Calculated properties

Q: What does DFT-PBEsol give for HfSiC2 (P63mc) (-1.5% biaxial strain in the (0001) plane)?
A: The energy relative to the unstrained cell is 5.331 meV/atom and the mean in-plane stress, positive in tension is -4.402 GPa.

Q: What does MACE-MPA-0+D3(BJ) (machine-learned potential) give for Bi4S3Te3 (R3m) (+0.5% biaxial strain in the (0001) plane)?
A: The energy relative to the unstrained cell is 0.306 meV/atom and the mean in-plane stress, positive in tension is 0.325 GPa.

Q: What does DFT-PBE give for Na2OsO4 (P-62m) (biaxially strained by -3.6% in the (0001) plane, cell otherwise fixed) (remark: doubtful)?
A: The energy relative to the unstrained cell is 15.39 meV/atom.

Q: What does DFT-r2SCAN give for GaAlPSb (Pmm2) (+2% biaxial strain parallel to (010))?
A: The energy relative to the unstrained cell is 8.732 meV/atom and the mean in-plane stress, positive in tension is 2.784 GPa.

Q: What does MEAM (force field) give for MnCoNi2 (Pmmm) (uniaxial strain ∥ [100]: -1.6%)?
A: The energy relative to the unstrained cell is 1.991 meV/atom and the uniaxial stress, positive in tension is -3.615 GPa.

Q: What does DFT-PBEsol give for CdZnSnO4 (Pmma) (uniaxial strain ∥ [001]: +3%)?
A: The energy relative to the unstrained cell is 3.945 meV/atom and the uniaxial stress, positive in tension is 3.397 GPa.

Q: What does PET-OMAD-S (machine-learned potential) give for CuInW2O8 (C2/c) (+2.4% biaxial strain parallel to (100))?
A: The energy relative to the unstrained cell is 7.805 meV/atom and the mean in-plane stress, positive in tension is 4.417 GPa.

Task: estimate the rev-vdW-DF2 result for WMoS2Se2 (P-6m2) (-3.6% biaxial strain in the (0001) plane).
Answer: energy relative to the unstrained cell 42.81 meV/atom and mean in-plane stress, positive in tension -10.32 GPa

Task: estimate the PET-OMat-S (machine-learned potential) result for Ti4CN3 (Cmmm) (-0.8% biaxial strain parallel to (010)).
Answer: energy relative to the unstrained cell 2.331 meV/atom and mean in-plane stress, positive in tension -4.909 GPa

Task: estimate the DFT-PBEsol result for Pd3PtSe4S4 (P-1) (biaxially strained by +3% in the (001) plane, cell otherwise fixed) (remark: doubtful).
Answer: energy relative to the unstrained cell 22.49 meV/atom

Task: estimate the GFN1-xTB (tight binding) result for PdNi7Si8 (Cm) (-3% biaxial strain parallel to (001)) (remark: doubtful: it relaxed to a cell whose proportions differ from the given one's by over 8%).
Answer: energy relative to the unstrained cell 10.95 meV/atom and mean in-plane stress, positive in tension -3.956 GPa

Task: estimate the DFT-PBEsol result for perovskite BaZrS3 (Pnma) (+3% biaxial strain in the (100) plane, other dimensions held).
Answer: energy relative to the unstrained cell 16.94 meV/atom and mean in-plane stress, positive in tension 3.582 GPa

Q: What does PET-OMat-S (machine-learned potential) give for HfSnO4 (Cmmm) (uniaxial strain ∥ [001]: -1%)?
A: The energy relative to the unstrained cell is 1.324 meV/atom and the uniaxial stress, positive in tension is -3.357 GPa.

Q: What does DFT-PBE give for Ta2NbN3 (P-6) (-1.5% biaxial strain in the (10-10) plane)?
A: The energy relative to the unstrained cell is 10.10 meV/atom and the mean in-plane stress, positive in tension is -9.332 GPa.

Q: What does MACE-MPA-0 (machine-learned potential) give for KLaTi2O6 (P4/mmm) (strained +1.2% in shear between [100] and [001])?
A: The energy relative to the unstrained cell is 0.515 meV/atom and the shear stress is 1.133 GPa.

Task: estimate the AM05 result for Rb2NiTe2 (Immm) (+2% uniaxial strain along [010]).
Answer: energy relative to the unstrained cell 1.080 meV/atom and uniaxial stress, positive in tension 0.521 GPa

Q: What does GFN1-xTB (tight binding) give for In3Ga3Al2N8 (Cm) (-1.5% biaxial strain in the (100) plane)?
A: The energy relative to the unstrained cell is 3.498 meV/atom and the mean in-plane stress, positive in tension is -2.668 GPa.

Q: What does DFT-PBE give for InAlO3 (R32) (-2.25% biaxial strain in the (11-20) plane, other dimensions held)?
A: The energy relative to the unstrained cell is 15.87 meV/atom and the mean in-plane stress, positive in tension is -10.46 GPa.

Task: estimate the PET-MAD-S 1.6 (machine-learned potential) result for KRbSn2O3 (R-3m) (+0.8% biaxial strain parallel to (0001)).
Answer: energy relative to the unstrained cell 0.892 meV/atom and mean in-plane stress, positive in tension 0.781 GPa

Q: What does DFT-PBEsol give for Sn2Ge5Si5 (P1) (strained +1.5% in shear between [010] and [001]) (remark: doubtful: it relaxed to a cell whose proportions differ from the given one's by over 8%)?
A: The energy relative to the unstrained cell is 0.564 meV/atom and the shear stress is 0.509 GPa.

Q: What does PET-MAD-S 1.6+D3(BJ) (machine-learned potential) give for YInN2 (Cm) (+2.4% biaxial strain parallel to (010))?
A: The energy relative to the unstrained cell is 16.52 meV/atom and the mean in-plane stress, positive in tension is 7.845 GPa.

Q: What does DFT-PBE give for Ba2TiSnO6 (Pmm2) (uniaxial strain ∥ [001]: -1.6%)?
A: The energy relative to the unstrained cell is 1.753 meV/atom and the uniaxial stress, positive in tension is -2.448 GPa.

Task: estimate the PET-OMAD-S (machine-learned potential) result for Pt2Mo-type VNi2 (Immm) (+1.5% uniaxial strain along [100]).
Answer: energy relative to the unstrained cell 1.565 meV/atom and uniaxial stress, positive in tension 2.846 GPa

Q: What does PET-OMat-S (machine-learned potential) give for Ta2Nb3N5 (P-6m2) (-0.75% biaxial strain parallel to (0001))?
A: The energy relative to the unstrained cell is 3.024 meV/atom and the mean in-plane stress, positive in tension is -5.861 GPa.